First-principles data

r2SCAN+rVV10 predicts that the etch step *AsH + HCl(g) → Cl (on 1 In) + *AsH-H (HCl splitting its H-Cl bond; once the site has reacted with 1 HCl) on bare In0.5Ga0.5As(110) (1.46 nm² cell) (remark: the alloy is an ordered stand-in; charges from the smooth valence density) has a QTAIM charge of the reacting In atom in the transition state of 1.13 e, a QTAIM charge of the reacting As atom in the transition state of -0.12 e, a QTAIM charge of the reacting Cl atom in the transition state of -0.56 e and a QTAIM charge of the reacting H atom in the transition state of 0.10 e.